- tetragonal Zr₂Cd (space group I4/mmm): r2SCAN meta-GGA magnetization M 0.00 μ_B/atom
- orthorhombic BaCoSi₂ (space group Pmmn): r2SCAN meta-GGA magnetization M 0.00 μ_B/atom
- monoclinic Mg₄FeO₅ (space group C2/m): r²SCAN+U+rVV10 magnetization M 0.00 μ_B/atom
- orthorhombic Sc₃Mg₂Os (space group Cmmm): r2SCAN meta-GGA magnetization M 0.00 μ_B/atom